DFT results

According to DFT (r2SCAN), intermetallic RuNi (R3̄m, #166) (+3% (0001) biaxial strain, out-of-plane dimension fixed) has an average distance from each atom to its closest neighbor of 2.594 angstrom, a shortest Ru nearest-neighbour distance of 2.594 angstrom and a maximum first-shell Ru–neighbour separation r_max of 2.679 angstrom.